First-principles data

[DFT-r2SCAN] B20 CoSi (P2_13), silicon-site carbon (remark: not checked against measurements): lowest principal value of the force dipole tensor (positive when it dilates the crystal) = -9.0 eV, median of the three elastic dipole tensor eigenvalues (positive when the crystal tends to expand) = 0.0 eV, maximum eigenvalue of the elastic dipole tensor Pij (positive = expansive) = 0.0 eV
[DFT-HSE06] 2H-AlN, aluminum-site gold, charge-state-specific ground-state geometry (remark: not checked against measurements): lowest principal value of the force dipole tensor at defect charge q = -1, Fermi level at the top of the valence band (positive when it dilates the crystal) = 5.5 eV, middle eigenvalue of the elastic dipole tensor, charge state -1, EF at the valence band maximum (positive for lattice expansion) = 18.3 eV, maximum eigenvalue of the elastic dipole tensor Pij for q = -1 and EF = E_VBM (positive = expansive) = 18.3 eV
[DFT-HSE06] rutile SnO2 (P42/mnm), Ti on Sn's site next to a vacancy of Sn, in the lowest form on its migration path (remark: not checked against measurements): lowest principal value of the force dipole tensor at defect charge q = -4, Fermi level at the top of the valence band (positive when it dilates the crystal) = 7.5 eV, middle eigenvalue of the elastic dipole tensor, charge state -4, EF at the valence band maximum (positive for lattice expansion) = 9.3 eV, maximum eigenvalue of the elastic dipole tensor Pij for q = -4 and EF = E_VBM (positive = expansive) = 11.1 eV
[DFT-r2SCAN] alpha-quartz SiO2 (P3221), interstitial H next to interstitial H, in its lowest form at each charge (remark: not checked against measurements): lowest eigenvalue of the elastic dipole tensor in charge state 0 (positive for lattice expansion) = 1.8 eV, second-largest principal component of the elastic dipole tensor for charge state 0 (positive if the defect expands the lattice) = 4.3 eV, P1 in the 0 charge state (elastic dipole principal values ordered P1 ≥ P2 ≥ P3, positive for dilatation of the crystal) = 5.1 eV